{"compound": "(101)-oriented YbSb2S4 surface", "space_group": "Pnma", "system": "top layer S, then Sb", "method": "r2SCAN", "specific surface energy [J/m2]": 0.2}
{"compound": "(01-12)-oriented TmMo6Se8 surface", "space_group": "R-3", "system": "top layer Se, then Se and Mo", "method": "r2SCAN", "specific surface energy [J/m2]": 0.6}